potassium cobalt scandium fluoride K2Co3ScF12 (C2/m, no. 12) | r2SCAN+U | energy of formation: -2.89 eV/atom
potassium lithium nickel oxide K3LiNiO4 (C2/c, no. 15) | r2SCAN+U | energy of formation: -1.37 eV/atom
Ti5PtZn4 intermetallic (P4/mmm, no. 123) | r²SCAN | energy of formation: -0.36 eV/atom
yttrium osmium oxide Y6OsO12 (R-3, no. 148) | r²SCAN | energy of formation: -3.33 eV/atom
lithium magnesium mercury fluoride LiMgHgF6 (C2/c, no. 15) | r²SCAN | energy of formation: -2.51 eV/atom
sodium vanadium nitride NaVN2 (I-42d, no. 122) | r²SCAN | energy of formation: -0.90 eV/atom
sodium ytterbium molybdenum oxide NaYbMo2O8 (I-4, no. 82) | r²SCAN | energy of formation: -2.51 eV/atom
LaSe2S (Cmcm, no. 63) | r2SCAN+rVV10 | energy of formation: -1.56 eV/atom
ordered Hf0.25Zr0.75 (P63/mmc, no. 194) | r²SCAN | energy of formation: 0.01 eV/atom
CoNi7 intermetallic (P-6m2, no. 187) | r²SCAN | energy of formation: 0.04 eV/atom
LaScCu10 intermetallic (Pmmm, no. 47) | r²SCAN | energy of formation: -0.14 eV/atom
rubidium phosphide Rb3P11 (Pbcn, no. 60) | r2SCAN+rVV10 | energy of formation: -0.38 eV/atom
La3Pd3Au intermetallic (C2/m, no. 12) | r²SCAN | energy of formation: -0.84 eV/atom
La2ScPd4Ga3 intermetallic (P-4m2, no. 115) | r²SCAN | energy of formation: -0.87 eV/atom
chromium manganese aluminum carbide Cr2Mn4Al3C3 (C2/c, no. 15) | r²SCAN | energy of formation: -0.17 eV/atom
Ca2PdPt4Sn3 intermetallic (P-4m2, no. 115) | r²SCAN | energy of formation: -0.76 eV/atom
ordered CaIn0.5Ga0.5 (P4/mmm, no. 123) | r²SCAN | energy of formation: -0.51 eV/atom
CsTl2LaBr6 (R3) | r2SCAN+rVV10 | energy of formation: -1.66 eV/atom
Cs2Au2Cd3 intermetallic (C2/m, no. 12) | r²SCAN | energy of formation: -0.25 eV/atom
lithium copper chromium oxide Li4Cu3CrO8 (R-3m, no. 166) | r²SCAN | energy of formation: -1.56 eV/atom
RbCuPaTe4 (P21/m) | r2SCAN+rVV10 | energy of formation: -0.85 eV/atom
Hf6CoAl2 intermetallic (P-62m, no. 189) | r²SCAN | energy of formation: -0.33 eV/atom
copper magnesium platinum oxide CuMgPt2O6 (Cmmm, no. 65) | r²SCAN | energy of formation: -1.17 eV/atom
cesium ytterbium selenide CsYb3Se4 (P63/mmc, no. 194) | r2SCAN+rVV10 | energy of formation: -2.13 eV/atom